Calculated properties

Compound & Space group & Case & Functional & Remark & Interaction energy of the pair (negative for attraction) [eV] \\
\hline
NiSb$_7$Te$_6$ & #12 & pair in the close arrangement & SevenNet-l3i5+D3(BJ) (machine-learned potential) & doubtful & 0.275 \\
BaNb$_6$ZnO$_9$ & #8 & pair in the close arrangement & HSE & doubtful: it includes the strain energy of another functional's geometry & -0.686 \\
Ga$_{15}$Al$_9$Se$_{12}$P$_2$S$_{10}$ & #8 & pair in the close arrangement & PET-OMat-S+D3(BJ) (machine-learned potential) & - & -0.697 \\
Li$_{10}$Ga$_2$SeS$_7$ & #8 & pair in the close arrangement & LDA & doubtful: it includes the strain energy of another functional's geometry & -0.015 \\
ZnAg$_5$Nb$_2$S$_8$ & #21 & pair in the far arrangement & PET-OMat-S+D3(BJ) (machine-learned potential) & - & 0.442 \\
Ca$_5$H$_5$BrCl$_9$ & #1 & pair arrangement: intermediate & HSE & doubtful: it includes the strain energy of another functional's geometry & -0.001 \\
Mg$_7$AgSi$_4$ & #8 & pair in the far arrangement & GGA-PBEsol & doubtful & 0.036 \\
Ag$_9$Ga$_2$Sn$_{16}$ & #8 & pair in the close arrangement & r²SCAN+SOC & doubtful: it includes the strain energy of another functional's geometry & 0.048 \\